amorphous indium gallium zinc oxide with an atomic ratio of In:Ga:Zn = 1:2:1, Zn atom (bonded to 5 O; to 4 O without the defect; 3.86 Å from the defect) at an O vacancy holding two H (charge +2; as one H on metal and a hydroxyl; the missing O was bonded to 1 In, 2 Ga and 1 Zn; nearest metals Ga at 1.7 Å, Ga at 2.2 Å, In at 2.4 Å, Zn at 2.5 Å and Zn at 3.6 Å) by LAK on r2SCAN geometries (remark: such values missed their lab check; a learned potential made the glass) => quadrupole coupling C_Q of ⁶⁷Zn -25.4 MHz
Si0.5Ge0.5(100)-(2×1), with one Cl on each dimer atom, etch step (*Ge)SiCl3 → *GeCl + SiCl2(g) (SiCl2 leaving; once the site has reacted with 2 HCl), at the Si that starts bonded to Cl at 2.03, Cl at 2.03, Cl at 2.04 and Ge at 2.43 Å, whose 2.03 Å bond breaks, whose 2.43 Å bond breaks, 1.22 nm² cell by r2SCAN+rVV10 (remark: includes the strain of a crowded layer; may include the relief of strain in an etched pit; one random arrangement of the alloy) => length of the new Ge-Cl bond in the product 2.20 Å
pristine CoSi2(111) terminated by a complete Si–Co–Si triple layer, surface Co atom (bonded to 6 Si, and to C and Al of the adsorbate; level with the adsorbate-free surface's top heavy atom) beside intact adsorbed AlEt3, coverage 0.91 per nm² by r2SCAN+rVV10 (remark: at best metastable, as a reacted form is lower) => shortest bond length Co-Si 2.25 Å, longest bond length Co-Si 2.52 Å, bond length Co-C (to the adsorbate) 2.17 Å, bond length Co-Al (to the adsorbate) 2.57 Å
aqueous reaction SiF3-OSi(NH2)3 + H2O (Si-O bond cleavage, silicon oxynitride cluster model), 3 further explicit waters, in pure water, associative path by ωB97M-V/SMD//B3LYP-D4 (remark: this method missed its lab check) => electronic energy of the third intermediate relative to the separated reactants (adduct) -37.1 kJ/mol, electronic energy of the fourth transition state relative to the separated reactants (Si-O breaks) -27.7 kJ/mol, electronic energy of the product complex relative to the separated reactants -93.5 kJ/mol
loss of one Cl atom from adsorbed SiCl3N(CH3)2 to the surface, forming SiCl2N(CH3)2* and Cl*, on Si-terminated Mo3Si(110) by rev-vdW-DF2 (remark: not checked against measurements; an adsorbed state has a lower form, perhaps behind a barrier) => reaction energy (each species adsorbed separately) -1.16 eV
HCl on a-Si3N4 with 4.3 NH2 and 4.3 NH per nm², coverage 0.86 per nm², intact by HSE06-D3//r2SCAN+rVV10 (remark: not checked against measurements; one small patch, and a learned potential made the glass; the surface is metastable, as it has a lower form; at best metastable, as a reacted form is lower in r2SCAN+rVV10) => adsorption energy (negative if bound) -0.27 eV
reaction Ru(Me-amd)* → Ru(CH3NC(CH3)NCH2)* + H* on Ru/Si-terminated CsCl-type RuSi(110), Me-amd: N,N'-dimethylacetamidinate by RPBE//rev-vdW-DF2 => activation barrier from the adsorbed reactant 1.13 eV
reaction Mo(N(CH3)2)* + O* → Mo(CH3NCH2)* + OH* on Mo(111) by r2SCAN+rVV10//rev-vdW-DF2 (remark: this method puts whole depositions too far uphill) => reaction energy (each species adsorbed separately) 0.54 eV
diamond cubic Si, interstitial Zn (Zn_i) diffusion, path: the lowest for long-range travel, charge 0 by HSE => migration barrier 0.96 eV
N(Si)2 dangling-bond defect near the interfaces of Si3N4 with the polar faces of GaN, 1.8 Å into the amorphous Si3N4 from interface 2, the N face, (000-1), of GaN against Si3N4, total charge +1, reaction: among the atoms of N-H + H on an anion, a step that breaks N-H, N-Si and N-H and forms N-H, N-Si and N-H by r²SCAN (remark: one path at one site in one model; a more direct path may be much lower; more than one step, with one saddle converged; not checked against measurements) => forward barrier 1.64 eV, reverse barrier 2.62 eV
the gas-phase reaction Sn(OEt)2 → Sn(OH)(OEt) + C2H4 by transition-state theory on ωB97M-V//PBE0-D3(BJ) (remark: not checked against measurements) => log10 of the high-pressure rate constant in s⁻¹ (200 °C) -15.5, log10 of the high-pressure rate constant in s⁻¹ (300 °C) -10.3, log10 of the high-pressure rate constant in s⁻¹ (400 °C) -6.7
amorphous InGaZnO4 (cooled at 270 K/ps), O atom (bonded to 2 Ga and 1 Zn; 3.45 Å from the defect) at an O vacancy holding one H (charge +1; as H on metal; the missing O was bonded to 2 In, 1 Ga and 1 Zn; nearest metals Ga at 1.8 Å, In at 2.2 Å, In at 2.3 Å, Zn at 2.4 Å and In at 3.6 Å) by r²SCAN (remark: such values missed their lab check; a learned potential made the glass) => quadrupole coupling C_Q of ¹⁷O 5.30 MHz, field-gradient asymmetry η 0.24
the reaction TiCl2* → TiCl* + Cl* on Al-terminated Al3Ti(110) by harmonic transition-state theory on rev-vdW-DF2 (remark: this method missed its lab check on barriers) => log10 of the forward rate constant in s⁻¹ (200 °C) 4.0, log10 of the forward rate constant in s⁻¹ (300 °C) 5.6, log10 of the forward rate constant in s⁻¹ (400 °C) 6.7, log10 of the backward rate constant in s⁻¹ (300 °C, per site at unit coverages) 10.9
the gas-phase dissociative ionization e⁻ + C2HCl3 → CCl2⁺ + CHCl + 2 e⁻, parent molecule: trichloroethylene by B2GP-PLYP-D3(BJ)//ωB97X-D3(BJ) (remark: this method's mean absolute error is over its lab check's limit; a ground state's spin is unsure) => thermochemical threshold energy at 0 K 14.93 eV
gas-phase reaction BiMe2Et → BiMe2 + Et by r2SCAN-D4//PBE0-D3(BJ) (remark: not checked against measurements) => bond dissociation enthalpy at 298 K 178.0 kJ/mol
amorphous indium gallium zinc oxide with an atomic ratio of In:Ga:Zn = 10:1:1, O atom (neighbours In at 2.16 Å (which has 6 O), In at 2.19 Å (5 O), In at 2.21 Å (5 O), In at 2.41 Å (6 O); 1.77 Å from the defect) at an O vacancy (charge +2; the missing O was bonded to 3 In; nearest metals In at 1.7 Å, In at 2.3 Å, In at 2.4 Å, In at 3.1 Å and In at 3.3 Å), 1 eV broadening, energy scale calibrated to ZnO's measured peak by LAK with a full core hole on r2SCAN geometries (remark: not checked against measurements; a learned potential made the glass; includes a lasting rearrangement of the glass) => peak cross-section of the O K-edge absorption (1st of 3 peaks) 1.21 Mb, peak cross-section of the O K-edge absorption (2nd of 3 peaks) 0.67 Mb, peak cross-section of the O K-edge absorption (3rd of 3 peaks) 0.59 Mb
WSi2 thermal ALD with alternating W(CO)6 and SiH3N(CH3)2 pulses, W(CO)6 first, on Si-terminated tetragonal WSi2(112), doses: 10 Pa for 2 s then 100 Pa for 10 s, with 5 s purges by a mean-field microkinetic model on RPBE//rev-vdW-DF2 (worse than guessing on published processes) (remark: this model missed its lab check; growth from the precursor alone may be false; the model has no sink for the precursor's carbon, so any that stays limits growth; saturation is unsure, as dense layers rebuild the surface; no growth of WSi2; that may be false, as this functional puts deposition too far uphill) => net Si growth per cycle (400 °C) 0.00 atoms/nm², net W growth per cycle (400 °C) 0.00 atoms/nm²
an O vacancy in a stack of monoclinic HfO2(010) between Mo(110) electrodes, 1.6 Å from the electrode's outer plane at interface 1, at a site bonded to 2 Hf + 2 Mo, 9.4×10¹³ per cm² by r²SCAN (remark: one site in one model; only its sign was checked against measurements) => shift of the electron barrier (positive if the effective work function rises) 0.04 eV
bond-breaking step that turns adsorbed ScBr3 into adsorbed ScBr2 plus bromine adatom on Al/Sc-terminated Al3Sc(111) by rev-vdW-DF2 (remark: this method puts whole depositions too far uphill) => reaction energy (each species adsorbed separately) 0.66 eV
aluminum nitride AlN (P6_3mc), wurtzite structure, in hydrostatic tension by r²SCAN (remark: on a k-mesh that may miss the band edges) => calculated band gap (at 0% mean linear strain) 4.93 eV, calculated band gap (at 0.8% mean linear strain) 4.72 eV, calculated band gap (at 2% mean linear strain) 4.41 eV, calculated band gap (at 4% mean linear strain) 3.91 eV, calculated band gap (at 6% mean linear strain) 3.43 eV, calculated band gap (at 8% mean linear strain) 2.97 eV
amorphous In-Ga-Zn oxide (In:Ga:Zn = 3:1:2), O atom (neighbours Ga at 1.79 Å (which has 4 O), Zn at 1.94 Å (4 O), Zn at 2.05 Å (4 O)), defect-free, quenched sample 4 by r²SCAN (remark: not checked against measurements; a learned potential made the glass) => initial-state O 1s binding-energy shift (relative to its element's mean in the defect-free film) -0.03 eV
gas-phase reaction TeH(OMe) → TeH2 + HCHO by r2SCAN-D4//PBE0-D3(BJ) (remark: not checked against measurements) => reaction enthalpy at 298 K 29.3 kJ/mol
bare Co(0001), ordered monolayer of the amine C12H27N (R-NH2 → RNH2*, R = dodecyl), 4.76 molecules per nm², 1 per cell by optB88-vdW on rev-vdW-DF2 geometries (remark: not checked against measurements; noisy by about 0.05 eV) => work function of the uncoated surface 5.24 eV
(001)-oriented rock-salt SrO/BaO superlattice, 2 and 1 cation planes in turn, stress-free, space group I4/mmm, pseudocubic axes a ≤ b by PBEsol on r2SCAN+rVV10 geometries (remark: this method missed its lab check) => optical permittivity along a 4.02, optical permittivity along b 4.02, optical permittivity along c 4.01
Nb(CH3)3Cl2* + H* -> Nb(CH3)3Cl* + HCl* step on the Si-terminated NbSi2(10-12) slab by RPBE//rev-vdW-DF2 (remark: this method puts whole depositions too far uphill) => reaction energy (each species adsorbed separately) 0.43 eV
isolated neutral Fe–Ge atom pair, lowest electronic state found, relative to the separate atoms by scalar-relativistic Hartree-Fock (remark: not checked against measurements) => interaction energy (1.2 Å apart) 42.41 eV, interaction energy (1.3 Å apart) 27.64 eV, interaction energy (1.4 Å apart) 18.40 eV, interaction energy (1.5 Å apart) 12.47 eV, interaction energy (1.6 Å apart) 8.267 eV, interaction energy (1.8 Å apart) 3.171 eV
loss of one Br atom from adsorbed SiBr2CH3 to the surface, forming SiBrCH3* and Br*, on Si-terminated TaSi2(10-12) by rev-vdW-DF2 (remark: this method missed its lab check) => activation barrier from the adsorbed reactant 0.04 eV
WS2/MoS2/WS2 sandwich structure in the AbA/BcB/CbC configuration (bottom/middle/top), sites lettered from the bottom, anions in capitals, strained to a common lattice by HSE06-D3(BJ) on r2SCAN+rVV10 geometries (remark: not checked against measurements) => electrostatic potential step (vacuum above minus below) -50.4 mV, out-of-plane 2D polarization (positive upward) -0.446 pC/m
α-quartz SiO2, Ga incorporated on the Si sublattice paired with S incorporated on the O sublattice, charge -1, atom: S with 1 Si at 2.04 Å and 1 Ga at 2.20 Å, part of the defect by HSE06 ΔSCF on r2SCAN geometries (remark: such values missed their lab check, which had only other elements) => core-level S 2p binding-energy shift (relative to S on O's site at charge 0) -1.52 eV
gaseous CH2(SiH3)2, name: 1,3-disilapropane by ωB97M-V//ωB97X-D3(BJ) => C 2p share of the orbital emptied by vertical ionization 45 %, Si 3p share of the orbital emptied by vertical ionization 28 %, H 1s share of the orbital emptied by vertical ionization 24 %, root-mean-square radius of the orbital emptied by vertical ionization 2.0 Å
gaseous ZrF(OH), name: fluoro(hydroxo)zirconium by ωB97X-D3(BJ) (remark: a ground state's spin is unsure) => Hirshfeld charge on the Zr atom 0.54 e, Hirshfeld charge on the F atom -0.32 e, Hirshfeld charge on the hydroxo ligand -0.22 e, Hirshfeld spin population on the Zr atom 1.95, Hirshfeld spin population on the F atom 0.02, Hirshfeld spin population on the hydroxo ligand 0.03
O interstitial in a metal–insulator–metal stack of amorphous Al2O3 with Pt(111) electrodes, 1.5 Å from the electrode's outer plane at interface 2, 9.9×10¹³ per cm² by LAK (remark: one site in one model; includes a wider rearrangement of the stack; run without spin; only its sign was checked against measurements) => shift of the electron barrier (positive if the effective work function rises) 0.04 eV